DFT results

[HSE06] rutile titanium dioxide (P4_2/mnm, #136), H interstitial defect complexed with Al replacing Ti, charge -1, spin 1/2, about C1 symmetry, nucleus: Ti with 6 O at 1.87 to 2.05 Å, 2.89 Å from the atom with the most spin (remark: hardly checked against measurements for such a metal; much of the isotropic part may be the PAW potential's error; the orbital term is left out, and may be large): ⁴⁷Ti principal hyperfine coupling constant (smallest in magnitude) = -0.88 MHz, intermediate-magnitude principal value of the ⁴⁷Ti hyperfine tensor = 0.91 MHz, principal value of A(⁴⁷Ti) with the largest magnitude = 2.65 MHz, core spin-polarisation contribution to the ⁴⁷Ti Fermi contact term = 3.98 MHz
[HSE06] tetragonal strontium titanate (I4/mcm, #140), Pd replacing Ti, charge -2, spin 1, about Ci symmetry, nucleus: Ti with 6 O at 1.80 to 2.02 Å, 3.9 Å from the atom with the most spin, mean of 4 alike (remark: hardly checked against measurements for such a metal; much of the isotropic part may be the PAW potential's error; some of the distortion may be the host's own; the orbital term is left out, and may be large): ⁴⁷Ti principal hyperfine coupling constant (smallest in magnitude) = -2.98 MHz, intermediate-magnitude principal value of the ⁴⁷Ti hyperfine tensor = -3.07 MHz, principal value of A(⁴⁷Ti) with the largest magnitude = -4.88 MHz, core spin-polarisation contribution to the ⁴⁷Ti Fermi contact term = 0.79 MHz
[HSE06] 4H-SiC (P63mc), Ti on Si's site next to interstitial N, 4H polytype, charge +2, spin 1/2, on the quasi-cubic site of Si, about Cs symmetry, nucleus: Ti with 5 C at 1.96 to 2.79 Å, 1 N at 2.15 Å and 2 Si at 2.64 Å, part of the defect, 2.15 Å from the atom with the most spin (remark: transition-metal guests' couplings missed their lab check): ⁴⁷Ti principal hyperfine coupling constant (smallest in magnitude) = 1.01 MHz, intermediate-magnitude principal value of the ⁴⁷Ti hyperfine tensor = 1.14 MHz, principal value of A(⁴⁷Ti) with the largest magnitude = 2.51 MHz, core spin-polarisation contribution to the ⁴⁷Ti Fermi contact term = -0.17 MHz
[HSE06] ferroelectric orthorhombic hafnium oxide, interstitial O complexed with Ti replacing Hf, charge +1, spin 1/2, about C1 symmetry, nucleus: Ti with 8 O at 1.91 to 2.70 Å, part of the defect, 2.16 Å from the atom with the most spin (remark: transition-metal guests' couplings missed their lab check; this charge is never the stable one; the electron may be partly the host's own): ⁴⁷Ti principal hyperfine coupling constant (smallest in magnitude) = 1.35 MHz, intermediate-magnitude principal value of the ⁴⁷Ti hyperfine tensor = 1.54 MHz, principal value of A(⁴⁷Ti) with the largest magnitude = 2.12 MHz, core spin-polarisation contribution to the ⁴⁷Ti Fermi contact term = -0.62 MHz